First-principles data

When CB electrons in ordered W$_{0.75}$Mo$_{0.25}$S$_{2}$ (P$\bar{6}$m2) is calculated with r²SCAN + spin-orbit coupling (remark: The undoped crystal's own electrons and holes change the coefficient by 10 μV/K or more up to 10¹⁸ per cm³ at 900 K, and the second set's often at heavier doping and lower temperature too. Those values hang on the gap, and on giving electrons and holes the same relaxation time. r2SCAN usually makes a gap too narrow), the peak relaxation-time-normalized power factor at room temperature with S at least 100 μV K⁻¹ in absolute value is 11 ×10¹⁰ W/(m K² s).
When p-type conduction in Be$_{3}$O$_{4}$Sr (P$\bar{6}$2c) is calculated with r²SCAN + spin-orbit coupling, the max. power factor/τ (T = 900 K) is 44 ×10¹⁰ W/(m K² s).
When p-type conduction in SSb$_{2}$Sn$_{2}$Te$_{4}$ (P$\bar{3}$m1) is calculated with r²SCAN + spin-orbit coupling (remark: The undoped crystal's own electrons and holes change the coefficient by 10 μV/K or more up to 10¹⁸ per cm³ at 300 K, up to 10¹⁹ at 600 K and up to 10²⁰ at 900 K, and the second set's often at heavier doping and lower temperature too. Those values hang on the gap, and on giving electrons and holes the same relaxation time. r2SCAN usually makes a gap too narrow. HSE06 gives these bands a gap of 0.11 eV), the max. power factor/τ (T = 300 K) is 20 ×10¹⁰ W/(m K² s), the max. power factor/τ (T = 600 K) is 58 ×10¹⁰ W/(m K² s) and the max. power factor/τ (T = 900 K) is 84 ×10¹⁰ W/(m K² s).
We ran r²SCAN + spin-orbit coupling on CB electrons in Ba$_{8}$Bi$_{4}$H$_{2}$O (I4/mmm) (remark: The undoped crystal's own electrons and holes change the coefficient by 10 μV/K or more up to 10¹⁸ per cm³ at 600 K and up to 10¹⁹ at 900 K, and the second set's often at heavier doping and lower temperature too. Those values, of which some even have their sign reversed, hang on the gap, and on giving electrons and holes the same relaxation time. r2SCAN usually makes a gap too narrow) and found that its max. power factor/τ (T = 300 K) is 4.9 ×10¹⁰ W/(m K² s), its max. power factor/τ (T = 600 K) is 15 ×10¹⁰ W/(m K² s) and its max. power factor/τ (T = 900 K) is 27 ×10¹⁰ W/(m K² s).
We ran HSE06 + spin-orbit coupling on holes in tetragonal PdO (P42/mmc) and found that its max. power factor/τ (T = 300 K) is 9.6 ×10¹⁰ W/(m K² s), its max. power factor/τ (T = 600 K) is 32 ×10¹⁰ W/(m K² s) and its max. power factor/τ (T = 900 K) is 59 ×10¹⁰ W/(m K² s).
We ran r²SCAN + spin-orbit coupling on p-type conduction in F$_{8}$I$_{2}$Pb$_{5}$ (R3m) and found that its peak relaxation-time-normalized power factor at room temperature with S at least 100 μV K⁻¹ in absolute value is 2.7 ×10¹⁰ W/(m K² s) and its peak relaxation-time-normalized power factor at 600 K with S at least 100 μV K⁻¹ in absolute value is 5.3 ×10¹⁰ W/(m K² s).
We ran r²SCAN + spin-orbit coupling on CB electrons in Al$_{2}$Se$_{4}$Sr (Cccm) and found that its max. power factor/τ (T = 600 K) is 36 ×10¹⁰ W/(m K² s) and its max. power factor/τ (T = 900 K) is 51 ×10¹⁰ W/(m K² s).
We ran HSE06 + spin-orbit coupling on p-type conduction in CaCuS$_{3}$Y (Cmcm) and found that its max. power factor/τ (T = 300 K) is 8.7 ×10¹⁰ W/(m K² s), its max. power factor/τ (T = 600 K) is 26 ×10¹⁰ W/(m K² s) and its max. power factor/τ (T = 900 K) is 41 ×10¹⁰ W/(m K² s).